| compound | symmetry | system | method | remark | calculated band gap [eV] |
|---|---|---|---|---|---|
| C6H18Cl2N2Pd | C2/m, no. 12 | - | HSE12s | - | 4.36 |
| V4TiC5 | R-3m, no. 166 | under an applied pressure of 3 GPa | AM05 | - | 0.00 |
| SnPbSeTe | R3m | - | DFT-HSE06 | - | 0.40 |
| Cu2CrS4 | I-42m, no. 121 | - | DFT-HSE06 | - | 1.18 |
| Ni5In3 | Cmmm, no. 65 | biaxially strained by -1.6% in the (010) plane | HSEsol | - | 0.00 |
| C7H8Te | P21, no. 4 | in the unit cell of C7H8Se | HSE12 | - | 3.81 |
| TiNbCd8 | P4/m, no. 83 | - | DFT-HSE06 | - | 0.00 |
| TeAsI | C2/m, no. 12 | - | vdW-DF3-opt1 | - | 0.51 |
| Mg2CdHg2Te5 | C2221, no. 20 | - | DFT-HSE06 | - | 1.38 |
| HfZrTaSe6 | P3m1 | +1% biaxial strain in the (0001) plane | HSE06+D3(BJ) | - | 0.00 |
| TlNiAlF6 | P312, no. 149 | biaxially strained by +3.6% in the (0001) plane | DFT-PBEsol | doubtful: two programs disagree under PBEsol | 1.28 |
| C26H26F2N2S3 | P-1 | - | HSE06+D3(BJ) | - | 1.61 |